First-principles data

- Ge(111), with one Cl on each top Ge atom, etch step (*Ge)3GeCl + H2O(g) + H2O(g) → (*Ge)3Ge(OH) + HCl(g) + H2O(g) (H2O replacing Cl, with a second H2O as the proton's relay), 1.25 nm² cell: r²SCAN+rVV10 product Ge-O bond length (new bond) 1.78 Å